Q: What does DFT-r2SCAN give for VFe4AlSi2 (R3m) (under uniaxial strain of -2.4% in the [0001] direction)?
A: The a-axis lattice constant is 3.949 angstrom, the length of lattice vector c is 37.65 angstrom, the density is 7.005 g/cc, the average nearest-neighbor distance ⟨d_NN⟩ is 2.317 angstrom, the min. Fe–1NN distance is 2.268 angstrom and the longest Fe bond length in the first coordination shell is 2.820 angstrom.

Task: estimate the vdW-DF-C09 result for AgBi (P63/mmc) (remark: doubtful).
Answer: electronic density of states near the Fermi level (within about 0.2 eV) 0.409 states/eV per atom